{"compound": "Cs2SrSnBr6", "space_group": "P4/mmm", "method": "r2SCAN+rVV10", "electrons per atom (filled shells, Cs 5p)": 6.0, "band centre from the valence band top (filled shells, Cs 5p) [eV]": -9.00, "electrons per atom (filled shells, Sn 5s)": 1.9, "band centre from the valence band top (filled shells, Sn 5s) [eV]": -5.89, "electrons per atom (filled shells, Sn 5p)": 1.5, "electrons per atom (filled shells, Br 4p)": 5.6}
{"compound": "BiIr4S8", "space_group": "C2/m", "method": "DFT (r2SCAN)", "electrons per atom (filled shells, S 3p)": 4.4, "band centre from the Fermi level (filled shells, S 3p) [eV]": -4.65}
{"compound": "Mg14ZnSb", "space_group": "P-6m2", "method": "DFT (r2SCAN)", "electrons per atom (filled shells, Zn 3d)": 10, "band centre from the Fermi level (filled shells, Zn 3d) [eV]": -7.36, "electrons per atom (filled shells, Sb 5s)": 1.9, "band centre from the Fermi level (filled shells, Sb 5s) [eV]": -9.78, "electrons per atom (filled shells, Sb 5p)": 4.7, "band centre from the Fermi level (filled shells, Sb 5p) [eV]": -3.46}
{"compound": "pyrite-type PdF2", "method": "DFT (r2SCAN)", "electrons per atom (filled shells, Pd 4d)": 8.3, "band centre from the valence band top (filled shells, Pd 4d) [eV]": -2.11, "electrons per atom (filled shells, F 2p)": 5.6, "band centre from the valence band top (filled shells, F 2p) [eV]": -4.62}